Calculated properties

formula, space group, system, theory, remark, result
a-In–Ga–Zn–O with cation ratio In:Ga:Zn = 2:1:3, -, "In atom (bonded to 6 O at 2.10 to 2.39 Å), defect-free, quenched sample 3", HSE06 on r2SCAN geometries, "such values missed their lab check, which had only other elements; a learned potential made the glass", ¹¹⁵In quadrupolar coupling constant C_Q 148 MHz
2H-molybdenum(IV) telluride, -, Ru_i defect, r2SCAN+rVV10 with HSE06 band edges, a lower state may be missing; a charge may not be stable, lower limit of the stable charge states -2 e
first transition state in the aqueous cleavage of the Si-H bond of Si(SiH3)F2-H (a cluster model of silicon) by water (helped by H3PO4), -, "3 further explicit waters, etchant at 1 mol/L, associative path; at this point: Si-O forms and H transfer", ωB97M-V/SMD//B3LYP-D4, -, "Wiberg bond index of the Si–H bond to the leaving group 0.87; IAO atomic charge at the Si centre 1.30 e; net atomic charge of the leaving H from IAO population analysis -0.20 e; WBI(Si–O, forming) 0.43"
Mo3Al, Pm-3n, "In migration by the vacancy mechanism, on Mo's site, paired with a vacancy of Mo", DFT-r2SCAN, not checked against measurements, "E_b(solute–vacancy), with E_b > 0 for attraction 1.62 eV"
germanium (Ge), -, "Sn_Ge–S_Ge pair, in its lowest form at each charge", DFT-r2SCAN, -, "P_min (q = 0), lowest principal value of the elastic dipole tensor P_ij (P > 0 for expansion) 0.8 eV; second-largest principal component of the elastic dipole tensor for charge state 0 (positive if the defect expands the lattice) 3.2 eV; largest eigenvalue of the defect force-dipole tensor at charge 0 (positive when the defect expands the lattice) 14.0 eV"
quartz-type germanium(IV) oxide, -, "Ag_Ge defect, with the pure elements as reservoirs", DFT-HSE06, not converged with the cell's size; not checked against measurements, E_form at the VBM (q = +3) 3.68 eV; E_form at the VBM (q = +2) 4.97 eV
the aqueous cleavage of the Si-Si bond of SiF3-Si(SiH3)2GeH3 (a cluster model of SiGe) by OH⁻, -, "3 further explicit waters, etchant at 1 mol/L, associative path", ωB97M-V/SMD//B3LYP-D4, "this method missed its lab check; no saddle was found, so a constrained structure stands in for it", E_el(TS1) − E_el(separated reactants) for Si–O bond formation with H transfer -29.1 kJ/mol
monoclinic HfO2, P21/c, "Nb on Hf's site next to Sn on Hf's site, in its lowest form at each charge", DFT-HSE06, not checked against measurements, "relaxation volume ΔV_rel of the +1 charge state, Fermi energy at the valence band edge -2.9 Å³; ΔV_rel (q = +1, E_F = E_C) -2.8 Å³; ∂E^f/∂ε_biax, (001) plane, tensile ε > 0, q = +1, E_F = VBM 152 meV/%; strain derivative of the defect formation energy under uniaxial tension along [100], charge state +1, Fermi level at the VBM 64 meV/%"
otherwise H-terminated Si(110), -, "reaction I* + H* → HI(g) (recombinative desorption) at two bonded surface atoms (Si-I and Ge-H), 1.25 nm² cell", HSE06-D3(BJ)//r2SCAN+rVV10, not checked against measurements, E(separated products) − E(initial state) 2.85 eV; surface reaction energy before desorption of the gaseous product 2.46 eV; volatile by-product desorption energy 0.40 eV
shorted metal-ferroelectric-metal structure of Pca2_1 Hf0.5Zr0.5O2(001) with W(110) as top and bottom electrodes, -, "8 cation planes thick, ordered alloy, bcc W strained to fit the film, single domain, polarization counted from cubic fluorite, with Ge in place of all the outermost cations at its top interface, polarized away from the top interface", r2SCAN+rVV10, not checked against measurements, mean cation–anion relative polar displacement along the plane normal in the bulk 0.29 Å
"hydroxylated (010) surface of β-Ga2O3 with terminal and bridging OH densities of 5.8 and 5.8 nm⁻², respectively", -, "reaction O-GaMe2* + OH → O-GaMe(OH)* + Me (ligand's substitution by a radical; following O-H* + GaMe3 → O-GaMe2* + CH4; the grafted Ga is bonded to one O and one OH of the surface), 1.37 nm² cell", r2SCAN+rVV10, not checked against measurements; an electron probably moves on adsorption; the surface has already gained unpaired spins, "pre-reaction adsorption energy, negative when bound -1.96 eV"
reaction Rh(cod)(Cp)* → Rh(cod)* + (Cp)* on Rh(111) precovered with 7.6 O per nm², -, "1.57 nm² cell, cod: 1,5-cyclooctadiene", RPBE//rev-vdW-DF2, "the layer has a lower arrangement that the search missed; the search may have missed a lower arrangement of the layer; the path may rise further; any barrier to entering the layer is left out; only an estimate, as no saddle converged", "transition-state level on the energy profile, with the gas-phase reactant as zero 1.10 eV"
CH3 coadsorbed with a pre-existing acetylacetonate adlayer (2.6 acac per nm²) on a Co/Si-terminated CoSi(100) slab, -, "1.56 nm² cell, acac: acetylacetonate", r2SCAN+rVV10//rev-vdW-DF2, the same calculation in rev-vdW-DF2 missed its lab check on clean surfaces; the slab's lower magnetic state isn't used, adsorbate binding energy (negative = attractive) -1.45 eV
rutile TiO2 with 1 Sb for Ti and 1 N for O in 16 formula units, -, "lowest arrangement found, stress-free, space group Fmm2, the ideal rutile cell's axes a ≤ b, single domain at 0 K and fixed strain", r2SCAN+rVV10 with PBEsol's Born charges and ε∞, "this method missed its lab check; functionals disagree on whether it's polar; the cell is polar, so this may be a frozen ferroelectric's response; undoped rutile TiO2 comes out much too soft", effective dielectric constant along the c axis over a ±1 MV/cm field range 259; P_c(E_c = 1 MV/cm) − P_c(0) for a field along c 22.87 μC cm⁻²; stored energy density U under an electric field of 1 MV/cm along c 8.31 J/cm³
"TiO2 (anatase, (101) surface, no adsorbates)", -, "ordered monolayer of the carboxylic acid C12H25NO2 (R-COOH → RCOO* + H*, R = 11-aminoundecyl, H* on a surface anion), 2.58 molecules per nm², 1 per cell", rev-vdW-DF2, this kind of calculation missed its lab check; such tilts were far too large, chain tilt angle from the surface normal 64 °
a-In-Ga-O (cation ratio In:Ga = 1:5), -, "O atom (bonded to 3 Ga; 2.65 Å from the defect) at interstitial H (charge +1; as a hydroxyl; nearest metals Ga at 2.4 Å, Ga at 2.5 Å, In at 2.5 Å, Ga at 2.7 Å and Ga at 3.3 Å)", DFT-r2SCAN, "not checked against measurements; a learned potential made the glass; without the cell's charged background, about 0.2 eV higher per unit of positive charge; with the core hole its sign may differ", initial-state O 1s binding energy relative to the average for oxygen in the defect-free film 0.83 eV; change in the atom's initial-state O 1s binding energy on introducing the defect 0.21 eV
wurtzite GaN co-doped with Ca (8.33% of cation sites) and Ti (8.33% of cation sites), -, "(0001) film at 0% biaxial strain, one quasi-random Ga40Ca4Ti4N48 cell, single domain", DFT (LDA), not checked against measurements, elastic stiffness constant C11 306 GPa; elastic stiffness constant C12 138 GPa; elastic stiffness constant C13 112 GPa; elastic stiffness constant C33 309 GPa; elastic stiffness constant C44 79 GPa
wurtzite AlN, P63mc, "Be on Al's site next to interstitial H, charge 0, C3v symmetry, local vibrational mode: the only one, mainly a stretch of N-H", PBEsol at r2SCAN's lattice, -, harmonic wavenumber ν̃ 3390 cm⁻¹
pristine iridium (111) substrate, -, "C atom (in C10H9Co2O4; bonded to 3 H and C; one of 3 alike) of reacted dicobalt hexacarbonyl tert-butylacetylene (split into C10H9Co2O4 (on Ir), 2 × CO (on Ir) and H (on Ir)), coverage 0.63 per nm²", r2SCAN on r2SCAN+rVV10 geometries, "other products may be lower; a charge-transfer final state, so the main line may lie higher", "Q_Bader of C (final state, incl. core-hole charge) -1.08 e; number of electrons gained by the adsorbate on core-hole formation from Bader analysis, which overestimates the charge transfer 0.64"
vanadium aluminium carbide (V2AlC), "P6_3/mmc, #194", "In diffusion by exchange with a vacancy, on Al's site, paired with a vacancy of Al", PBEsol on r2SCAN geometries, the same calculation in r2SCAN missed its lab check; diffusion in real samples may be far faster, activation energy for diffusion including the vacancy formation energy relative to bulk aluminum 3.56 eV
a-Ga-Zn-O (cation ratio Ga:Zn = 1:2), -, "Zn atom (bonded to 4 O; to 3 O without the defect; 3.69 Å from the defect) at an O vacancy (charge +2; the missing O was bonded to 3 Zn; nearest metals Zn at 2.1 Å, Zn at 2.7 Å, Zn at 2.7 Å, Ga at 3.2 Å and Zn at 3.3 Å)", HSE06 on r2SCAN geometries, such values missed their lab check; a learned potential made the glass; includes a lasting rearrangement of the glass, ⁶⁷Zn NMR quadrupolar coupling parameter C_Q 27.4 MHz
reaction Si3H8* → SiH3SiH2* + SiH3* on Ru/Si-terminated CsCl-type RuSi(110) precovered with 6.2 CO per nm², -, 0.97 nm² cell, optB88-vdW//rev-vdW-DF2, not checked against measurements; it may split as it lands, reaction energy with each species adsorbed separately -1.04 eV
HfZrO4, Pc, "Sc on Hf's site next to Si on Hf's site, polar orthorhombic phase, Hf and Zr in alternate (001) planes, charge 0, spin 1/2, about C1 symmetry, nucleus: Zr with 7 O at 2.04 to 2.34 Å, 3.53 Å from the atom with the most spin", PBEsol on HSE06 geometries, "a lower, rearranged state exists", quadrupole interaction constant eQV_zz/h for zirconium-91 -33.5 MHz; net spin within the atom's Voronoi cell -0.001 electrons
N interstitial near the amorphous Al2O3/amorphous InGa3Zn2O8 interface, -, "0.7 Å into the amorphous InGa3Zn2O8 from interface 2, bonded to 1 In + 2 O at charge +3, bonded to 1 Ga + 1 O + 2 Zn at charge -1", DFT-HSE06, one site in one model; this method missed its lab check, isotropic 14N hyperfine parameter at the most spin-polarized atom in charge state +2 11.8 MHz
In diffusion along the symmetric tilt grain boundary of hcp Ru with boundary plane (10-12) and tilt axis [1-210], -, -, DFT-r2SCAN, this method missed its lab check, "activation energy for diffusion along [1-210] (including any defect formation energy) 3.60 eV; activation energy for diffusion along [10-1-1] (including any defect formation energy) 4.26 eV; activation energy in the easiest direction minus the bulk value -1.17 eV; ΔQ + E_seg for the direction of lowest activation energy, with ΔQ = Q_gb − Q_bulk -1.84 eV"
tantalum disilicide (TaSi2), "P6_222, #180", "interstitial P (P_i) diffusion, on the way P takes a site of Si and pushes that atom out, in the fastest direction, along [001]", r2SCAN+rVV10 + harmonic transition-state theory on rescaled r2SCAN geometries and vibrations, "not checked against measurements; one saddle of the network is mostly a move of host atoms, with an assumed prefactor; most of the impurity would be trapped at vacancies, so a measured diffusivity would be lower", log10 of the diffusion coefficient in m²/s at 100 °C -17.0; log10 of the diffusion coefficient in m²/s at 400 °C -12.3; log10 of the diffusion coefficient in m²/s at 800 °C -10.1; Arrhenius activation energy E_a of diffusion at 400 °C 0.78 eV; log₁₀ of the diffusivity prefactor in m²/s at 400 °C -6.4
hydroxylated α-Al2O3(0001) (15.3 bridging OH/nm²), -, "C atom (in C2H5Al; bonded to 2 H and Al) of the adsorbed product of the step O-AlMe2* + O → O-AlMe(CH2)* + OH (earlier: AlMe3 monomer binds at O-H and loses Me as CH4), coverage 0.73 per nm²", r2SCAN on r2SCAN+rVV10 geometries, the product may have lower forms, net Bader charge of the carbon atom in the ground state -0.71 e; local spin moment m_s(C) in the ground state 0.43 Bohr magnetons
cubic diamond (carbon), -, "Se_C defect, net spin 1 μB at charge -1 and 0 μB at charge -2, in a metastable form at charge -1", DFT-HSE06, "such barriers missed their lab check, and real ones can be far lower", "classical electron capture barrier at charge -1 from the configuration coordinate diagram 0.09 eV; Marcus-theory energy barrier to electron capture, initial charge -1 0.05 eV"
a-In–Ga–Zn–O with cation ratio In:Ga:Zn = 2:1:2, -, "O atom (bonded to 2 In and 2 Ga at 1.89 to 2.48 Å), defect-free, quenched sample 7", HSE06 on r2SCAN geometries, such values missed their lab check; a learned potential made the glass, nuclear quadrupole coupling constant C_Q of ¹⁷O 2.01 MHz
conversion of Ga(OH)2(NHGaF(OH)(H2O))(H2O) into Ga(OH)2(NH2)(H2O) and GaFCl(OH)(H2O) by reaction with HCl in water, -, "undissociated molecules at 1 mol/L in pure water, no explicit solvent", r2SCAN-D4/SMD//B3LYP-D4, checked against only a few measurements, G(products) − G(reactants) at 25 °C -63.0 kJ/mol
In monomer at a close-packed step on Ta(110), -, -, transition-state theory on r2SCAN+rVV10 with PBEsol's prefactor, this method missed its lab check on barriers; the slab's magnetism may be an artefact, "jump rate per path parallel to the step at its foot, 25 °C 8.1e+07 s⁻¹; jump rate per path parallel to the step at its foot, 100 °C 6e+08 s⁻¹; jump rate per path parallel to the step at its foot, 250 °C 5.9e+09 s⁻¹; jump rate per path parallel to the step at its foot, 400 °C 2.1e+10 s⁻¹"
non-crystalline InGaZnO4, -, "reaction Zn-O + HBr → Zn-Br + H-O of one molecule with one Zn-O bond, at one 1.97 Å bond picked for a low product, with the attacked Zn bonded to 4 O, and the leaving O to 2 Zn and 2 In at angles of 84°, 113° and 166° to the bond, before the molecule comes", r2SCAN+rVV10, a learned potential made the glass, Bader effective charge of the Zn being attacked 1.29 e; QTAIM charge of the leaving O atom -1.28 e